DFT results

Formula, Case, Functional, Remark, Distance between the attacked Y and the leaving O [angstrom], Y···Br separation of the attacked centre and the guest molecule's Br [angstrom], Interatomic distance between the reacting molecule's Br and the migrating H [angstrom], Distance d(O–H) between the leaving and transferred atoms [angstrom]
Y2O3 with an amorphous structure, "reaction Y-O + HBr → Y-Br + H-O of one molecule with one Y-O bond, after reaction at a representative 2.45 Å Y–O bond, attacked Y with 7 O neighbours, leaving O with 4 Y at 88°, 91°, 141° to the bond", r2SCAN+rVV10, a learned potential made the glass; other bonds change too; the molecule falls apart with no barrier; the attacked bond doesn't fully break, 2.64, 2.95, 2.87, 0.99